First-principles data

r²SCAN run on EuTaO4 in I41/amd finished: ΔE_f = -3.11 eV per atom
RPBE run on Heusler ScPt2Al, compare: mixture finished: V_RPBE = 16.68 Å^3/atom, RPBE formation energy = -1.095 eV per atom